According to r2SCAN meta-GGA, near-interface N_O in an a-SiO<sub>2</sub>/a-InGaZnO<sub>4</sub> stack (at a depth of 3.0 Å in amorphous InGaZnO<sub>4</sub> from interface 1) (remark: one site in one model; a metastable level in HSE06; the glass itself may hold the carrier; the same calculation in HSE06 missed its lab check) has a transition level above valence band of amorphous InGaZnO4 (0/-1) of 1.04 eV.